Computed values

At the transition-state theory on optB88-vdW//r2SCAN+rVV10 (no better than guessing on published processes) level, the initial uptake of SiCl4 with no inhibitor on Cl-terminated Si0.5Ge0.5(100)-(2×1) with each dimer atom singly Cl-capped vs. non-crystalline SiO2 with 4.1 OH per nm² (precursor at 10 Pa) (remark: r2SCAN+rVV10 missed its lab check on sticking probabilities; first steps on ideal surfaces, not a film's selectivity; one patch of a glass that a learned potential made; the limits are for a further step that takes 1 s or no time; the reference surface relaxed to a lower form; the slab has a lower form; this approach missed its lab check on selectivity) shows a lower bound on log10 S at 400 °C (S being the uptake rate on Cl-terminated SiGe divided by that on SiO2) of -17.4, a lower bound on log10 S at 500 °C (S being the uptake rate on Cl-terminated SiGe divided by that on SiO2) of -16.7, a lower bound on log10 S at 600 °C (S being the uptake rate on Cl-terminated SiGe divided by that on SiO2) of -16.2, a log10 uptake rate ratio (Cl-terminated SiGe over SiO2, 400 °C, upper bound) of -13.7, a log10 uptake rate ratio (Cl-terminated SiGe over SiO2, 500 °C, upper bound) of -11.8 and a log10 uptake rate ratio (Cl-terminated SiGe over SiO2, 600 °C, upper bound) of -10.3.